4H-SiC in P63mc, interstitial Ir, 4H polytype, charge 0, spin 1/2, about C1 symmetry, nucleus: C with 3 Si at 1.77 to 2.08 Å and 1 Ir at 1.93 Å, with the most spin by DFT-HSE06 → ¹³C hyperfine tensor eigenvalue with the smallest absolute value 12.4 MHz, middle principal component of the carbon-13 HFC tensor (ordered by magnitude) 14.0 MHz, ¹³C hyperfine principal value Azz (largest in magnitude) 115 MHz, core-polarization contribution to the ¹³C isotropic hyperfine coupling constant -38.9 MHz
cubic diamond (C), Be on a lattice site neighboring O on a lattice site (BeC–OC), charge +1, spin 1/2, about Cs symmetry, nucleus: C with 4 C at 1.53 to 1.56 Å, 2.42 Å from the atom with the most spin, mean of 2 alike by DFT-HSE06 → ¹³C hyperfine tensor eigenvalue with the smallest absolute value 10.6 MHz, middle principal component of the carbon-13 HFC tensor (ordered by magnitude) 10.7 MHz, ¹³C hyperfine principal value Azz (largest in magnitude) 26.5 MHz, core-polarization contribution to the ¹³C isotropic hyperfine coupling constant -5.40 MHz